Compound & Symmetry & Case & Method & Remark & Result \\
\hline
InGaZnO4 (amorphous) & - & O atom (bonded to 1 Ga and 2 Zn; 2.90 Å from the defect) at an O vacancy holding one H (charge -1; as H on metal; the missing O was bonded to 2 Ga and 1 Zn; nearest metals Zn at 1.6 Å, Ga at 1.8 Å, Ga at 1.9 Å, Zn at 3.2 Å and In at 3.3 Å) & DFT-r2SCAN & such values missed their lab check; a learned potential made the glass; it may ionize in a larger cell; metals trap two of the electrons, and in HSE06 such forms are almost never as stable as charge +1 & ¹⁷O QCC (C_Q) 3.84 MHz; EFG tensor asymmetry 0.17 \\
added copper atom in amorphous SiO2 of normal density made by bond switching & - & defect charge 0, ensemble average over cells & DD-PBE0 on r2SCAN geometries & not checked against measurements; the glass is a bond-switching model & energy barrier to migrate 10 Å from the most stable site 0.52 eV \\
Pt & Fm-3m & freestanding NW (wire axis ∥ [111], D = 0.58 nm), 12-atom repeat unit, axial transport at 300 K & r2SCAN on rescaled PBEsol geometries & not checked against measurements; its moments gain little, and may vanish with more k-points & Sharvin conductance 2.94 G₀; ballistic conductance per unit area 0.845 ×10¹⁵ S/m²; ballistic conductance per unit area relative to bulk 0.422; conductivity relative to bulk at the same constant relaxation time 0.372; majority-spin fraction of the ballistic conductance 56 % \\
SiCl4 adsorbed on fluorinated bixbyite In2O3(111) with 3.4 bridging F per nm² & - & adsorbed without dissociation, 0.56/nm² & RPA+rSE@PBEsol//r2SCAN+rVV10 & not checked against measurements; at best metastable, as a reacted form is lower in r2SCAN+rVV10; a bond of the surface opens & adsorption energy E_ads (negative = exothermic) -0.88 eV \\
the reaction Al(CH3CH(CH2)CH3)2* + ScI3* → Al(CH3CH(CH2)CH3)2I* + ScI2* on Al/Sc-terminated Al3Sc(111) & - & - & harmonic transition-state theory on optB88-vdW//rev-vdW-DF2 & the same calculation in rev-vdW-DF2 missed its lab check on barriers; an adsorbate has partly split; close to its periodic image, so may depend on the cell's size & log10 of the reverse rate coefficient in s⁻¹ per surface site at 300 °C, for unit coverages of the reacting species 8.3 \\
bare Si(100) p(2x2) slab with tilted dimers & - & one impact of a neutral 15 eV Ar atom, θ_i = 0° from the normal, aim point 0.1 Å off the topmost Si, impact parameter b = 0.10 Å (top Si) and 1.82 Å (Si, 1.4 Å deep), T_slab = 0 K & r2SCAN+rVV10 on r2SCAN geometries & not checked against measurements; one trajectory, not a mean; too near zero to tell its sign & ΔE from the pre-impact slab and free projectile to the relaxed slab and everything that left it, at rest 0.41 eV \\
amorphous mixed oxide of indium, gallium and zinc in the atomic proportions 4:2:3 & - & O atom (bonded to 1 In, 1 Ga and 1 Zn; 3.52 Å from the defect) at interstitial H (charge -1; as a hydroxyl; nearest metals Zn at 2.3 Å, Zn at 2.5 Å, Zn at 2.7 Å, In at 2.7 Å and In at 2.8 Å) & LAK on r2SCAN geometries & such values missed their lab check; a learned potential made the glass; it may ionize in a larger cell; metals trap two of the electrons, and in HSE06 such forms are almost never as stable as charge +1 & ¹⁷O QCC (C_Q) 4.95 MHz \\
a 4-atom Mg cluster on monolayer WSe2 & - & lowest form found, unreacted with the surface & r2SCAN+rVV10 & this method missed its lab check & cluster binding energy per atom vs. separated adatoms on the surface (positive = bound) 0.39 eV; formation energy per atom relative to the bulk metal 1.16 eV; E_bind per atom, free-atom reference (positive = stable) 0.65 eV; fragmentation energy, N → 2 + 2 atoms, both fragments adsorbed 0.84 eV \\
HfF4/RuO2(110), clean surface & - & adsorbed without dissociation, 0.85/nm² & r2SCAN+rVV10 & the slab's magnetism is unchecked; the slab's magnetism is probably much exaggerated & shortest Hf_ads–O_surf bond distance 2.23 angstrom; shortest F_ads–Ru_surf bond distance 2.04 angstrom; largest Δr(Hf–F) upon adsorption 0.246 angstrom \\
hydroxylated rutile SnO2(110), with 4.7 terminal OH and 4.7 bridging OH per nm², after replacing 4.7 OH per nm² by Cl & - & 1.29 nm^2 surface supercell & r2SCAN+rVV10 & sensitive to the slab's thickness & change in vacuum level on surface modification, aligned to the potential in the slab interior 0.83 eV \\
step in which adsorbed Rh(CH2CHCH2) and adsorbed O react to give adsorbed Rh(CH2CHCH) and adsorbed OH on Rh(211) & - & - & r2SCAN+rVV10//rev-vdW-DF2 & the same calculation in rev-vdW-DF2 missed its lab check; the slab's lower magnetic state isn't used & activation energy E_a (reference: reactants adsorbed separately) 1.33 eV \\
pre-reaction complex of the gas-phase reaction WF6 + Si(NH2)4 → W(NH2)F5 + SiF(NH2)3 & - & singlet; second reactant: a molecular model of an amino group; surface modeled: silicon nitride & ωB97X-D3(BJ) & - & scissile W–F bond distance 1.88 angstrom; MBO(W–F) for the bond broken during the reaction 0.95; scissile Si–N bond distance 1.82 angstrom; MBO(Si–N) for the bond broken during the reaction 0.87; tungsten–nitrogen distance for the bond that the reaction forms 2.25 angstrom; W-N Mayer bond order (bond formed by the reaction) 0.59 \\
ML NbOCl2 (structure type: NbOI2) & - & at +4% strain along the metal-oxygen chain axis with the other axis held, uniform polarization reversal at fixed lattice & HSE06 on r2SCAN+rVV10 geometries & not checked against measurements; not at this method's own saddle & switching barrier 248.93 meV per 8-atom cell \\
reaction MoH(Cp)* → Mo(Cp)* + H* on Mo(110) & - & - & harmonic transition-state theory on optB88-vdW//rev-vdW-DF2 & the same calculation in rev-vdW-DF2 missed its lab check on barriers & log10 k_fwd (s⁻¹) at 200 °C 9.4; log10 k_fwd (s⁻¹) at 300 °C 10.1; log10 k_fwd (s⁻¹) at 400 °C 10.5; log10 of the reverse rate coefficient in s⁻¹ per surface site at 300 °C, for unit coverages of the reacting species 10.7 \\
methylated a-SiO2 representing SiOCH, with surface densities of 2.8 nm⁻² for Si-CH3 and 1.4 nm⁻² for OH & - & reaction [C2H3O2]* + Hf(NMe2)4 → NMe2* + [C2H3O2]Hf(NMe2)3 (Hf(NMe2)4 = tetrakis(dimethylamido)hafnium) at a full inhibitor layer of acetic acid (bound by AcOH + OH* → C2H3O2* + H2O; 0.7 per nm²), simulation cell cross-section 1.45 nm² & rev-vdW-DF2//r2SCAN+rVV10 & not checked against measurements; one patch of a glass that a learned potential made; the slab may have a lower form & reaction energy between isolated reactants and isolated products -0.80 eV \\
H-transfer step from adsorbed AlHCl to the Ru(0001) surface, AlHCl* → AlCl* + H* & - & - & harmonic transition-state theory on RPBE//rev-vdW-DF2 & - & log10 of the reverse rate coefficient in s⁻¹ per surface site at 300 °C, for unit coverages of the reacting species 12.5 \\
hydrogen-passivated Si0.5Ge0.5(100)-2×1 surface with a single H bonded to every dimer atom & - & etch step (*Ge)(*GeH)(*Si)SiF + HF(g) + H2O(g) → (*GeH)(*Si)SiF2 + *GeH + H2O(g) (HF breaking the Si-Ge back bond, with H2O as the proton's relay), initial d(Si–F) = 1.61 Å, d(Si–Si) = 2.36 Å, d(Si–Ge) = 2.39 and 2.46 Å at the reacting Si, 2.39 Å bond cleaved, 1.22 nm² supercell & HSE06-D3(BJ)//r2SCAN+rVV10 & its k-points omit Γ, so the gap may be too wide; one random arrangement of the alloy; the saddle covers only a later part of the step & calculated HOMO–LUMO gap of the thin slab at the transition state, including surface states 1.93 eV \\
amorphous mixed oxide of indium, gallium and zinc in the atomic proportions 3:2:1 & - & O atom (neighbours Ga at 1.87 Å (which has 3 O), Zn at 1.91 Å (4 O), Zn at 1.98 Å (4 O), In at 2.44 Å (6 O); 3.86 Å from the defect) at an O vacancy (charge +1; the missing O was bonded to 1 In and 2 Ga; nearest metals In at 2.1 Å, Ga at 2.2 Å, Ga at 2.4 Å, Ga at 3.2 Å and In at 3.8 Å) & LAK on r2SCAN geometries & a learned potential made the glass; this form is never the stable one in HSE06 & integrated s spin density within the atom's PAW sphere 0.004 electrons; atomic p spin population (PAW sphere) 0.047 electrons \\
5L MoS2 (AbA BcB AbA BaB AbA) & - & registry given bottom first, anions in caps & r2SCAN+rVV10 & not checked against measurements & E_CBM at wave vector 0.53 × ΓK w.r.t. the vacuum above the top surface -4.402 eV; CBM weight on layer 1 from the bottom 4 %; CBM weight on layer 2 from the bottom 12 %; CBM weight on layer 3 from the bottom 33 %; CBM weight on layer 4 from the bottom 37 %; CBM weight on layer 5 from the bottom 14 % \\
gaseous InMe2(OH2) & - & name: aquadimethylindium & CCSD(T)//ωB97X-D3(BJ) & not checked against measurements & vertical ionization energy 6.40 eV; adiabatic IE 5.16 eV; vertical electron affinity EA_v 0.61 eV; adiabatic electron affinity (anion is a weakly bound complex of fragments) 1.41 eV; VDE of the anionic complex of weakly interacting fragments 1.94 eV \\
vacuum-separated HfO2 (101) slab containing 8 cation planes and constructed from the non-centrosymmetric orthorhombic structure (space group Pca2_1) & - & polar axis [001], (1×2) surface cell of 73 Å² with 3 × (OH⁻ adsorbed on the P+ surface, H⁺ on the P− surface) & r2SCAN+rVV10 & not checked against measurements & mean M–(μ_2-O) bond distance on the face with negative bound charge 1.99 angstrom; ⟨q_Bader⟩ of O bound to 2 cations at the P− face -1.28 e; mean M–(μ_3-O) bond distance on the face with negative bound charge 2.12 angstrom; ⟨q_Bader⟩ of O bound to 3 cations at the P− face -1.32 e; avg. OH–cation bond length (OH bound to 1 cation, negative polar face) 1.99 angstrom; average Bader charge of OH coordinated to 1 cation on the negatively polarized surface -0.68 e \\
aqueous-phase conversion of [NiCl3(H2O)3]⁻ to [NiCl3(OH)(H2O)2]²⁻ with release of H⁺ & - & - & r2SCAN-D4/SMD//B3LYP-D4 with 12 explicit outer waters & the same calculation in ωB97M-V/SMD missed its lab check; the method's mean absolute error on like measurements is 2.6 log units; a species may have a lower form & negative base-10 logarithm of the acid dissociation constant at 25 °C 9.9 \\
amorphous In-Ga mixed oxide with a molar In-to-Ga ratio of 1:1 & - & O atom (neighbours Ga at 1.84 Å (which has 4 O), In at 2.12 Å (5 O), In at 2.20 Å (5 O); 2.53 Å from the defect) at an O vacancy (charge +1; the missing O was bonded to 2 In and 1 Ga; nearest metals In at 1.9 Å, In at 2.0 Å, Ga at 2.3 Å, Ga at 3.6 Å and Ga at 3.6 Å) & DFT-r2SCAN & not checked against measurements; a learned potential made the glass; this form is never the stable one in HSE06 & ¹⁷O Fermi contact term -49.2 MHz; ¹⁷O HFC tensor principal value of least magnitude -41.1 MHz; oxygen-17 principal hyperfine parameter A of intermediate magnitude -41.4 MHz; ¹⁷O HFC tensor principal value of greatest magnitude -65.2 MHz \\
bare anatase TiO2(101) slab & - & ordered monolayer of the amine C6H7N (R-NH2 → RNH2*, R = phenyl) & optB88-vdW on rev-vdW-DF2 geometries & this kind of calculation missed its lab check & packing density with the lowest energy per molecule among 2.58, 3.45 and 5.17 2.58 molecules/nm² \\
wz-AlN:Ca,Ge with 12.5% Ca and 12.5% Ge as percentages of all cation sites & - & relaxed lattice parameters and positions (zero stress), one Al36Ca6Ge6N48 SQS, no configurational averaging & DFT (LDA) & the same calculation in r2SCAN+rVV10 missed its lab check & high-frequency relative permittivity ε_∞ perpendicular to c 4.90; ε_∞ parallel to c 5.05 \\
free-standing wurtzite (P6_3mc) AlN(0001) slab with 3 cation layers & - & 2×2 supercell, 3 F⁻ adsorbed on the positive surface and as many H⁺ on the negative surface per 33 Å² cell & r2SCAN+rVV10 & not checked against measurements; sensitive to the arrangement of H; the k-mesh can miss a band edge & depth of the bulk conduction band minimum below the vacuum level of the positive polar face 4.33 eV; electron affinity χ of the negatively poled surface, referenced to the bulk conduction band minimum -0.33 eV \\
transition state for the gas-phase ligand-exchange reaction WCl6 + Si2H6 → WHCl5 + SiH3SiH2Cl & - & on the singlet potential energy surface & ωB97X-D3(BJ) & - & length of the W-Cl bond being cleaved 2.50 angstrom; Mayer bond order of the scissile tungsten–chlorine bond 0.73; length of the Si-H bond being cleaved 1.59 angstrom; Mayer bond order of the scissile silicon–hydrogen bond 0.43; W-H distance (forming bond) 1.78 angstrom; MBO of the forming W–H bond 0.43 \\
zincite (ZnO) & - & N_O-Va_Zn pair, charge 0, spin 1/2, about C1 symmetry, nucleus: Zn with 4 O at 1.94 to 2.06 Å, 2.89 Å from the atom with the most spin & DD-PBE0 on HSE06 geometries & this charge is never the stable one & quadrupole coupling constant of ⁶⁷Zn 20.8 MHz; Voronoi spin population of the atom 0.004 electrons \\
amorphous In-Ga mixed oxide with a molar In-to-Ga ratio of 1:2 & - & Ga atom (bonded to 4 O; 3.87 Å from the defect) at an O vacancy holding one H (charge -1; as H on metal; the missing O was bonded to 2 In and 2 Ga; nearest metals Ga at 1.9 Å, Ga at 2.4 Å, In at 2.5 Å, In at 2.6 Å and In at 2.7 Å) & DFT-r2SCAN & such values missed their lab check; a learned potential made the glass; metals trap two of the electrons, and in HSE06 such forms are almost never as stable as charge +1 & gallium-71 quadrupolar coupling C_Q 15.5 MHz; EFG tensor asymmetry 0.77 \\
an isolated pair of neutral F and Ca atoms & - & lowest electronic state found, classical scattering by the repulsive part of the potential, by centre-of-mass energy & scalar-relativistic Hartree-Fock & not checked against measurements & transport cross-section σ_tr at E = 100 eV 2.26 Å²; transport cross-section σ_tr at E = 300 eV 1.29 Å²; transport cross-section σ_tr at E = 1000 eV 0.609 Å²; transport cross-section σ_tr at E = 3000 eV 0.244 Å² \\
vacuum-separated ZrO2 (101) slab containing 8 cation planes and constructed from the non-centrosymmetric orthorhombic structure (space group Pca2_1) & - & P ∥ c, F⁻(ads) on the P+ face and substitutional F_O on the P− face, 1 of each per 37 Å² cell & r2SCAN+rVV10 & not checked against measurements & mean Bader charge of the cations in cation layer 7 from the face the polarization points toward 2.68 e; mean Bader charge of the cations in cation layer 8 from the face the polarization points toward 2.64 e \\
gaseous TaCl5(NH2Me) & - & - & PBE0-D3(BJ) & - & permanent electric dipole moment 4.62 D; ε_HOMO -8.47 eV; calculated H-L gap 5.27 eV; zero-point vibrational correction 197.1 kJ mol⁻¹; absolute entropy at 298 K (standard state) 481 J/(mol K); harmonic wavenumber of the most intense infrared absorption 352 cm-1 \\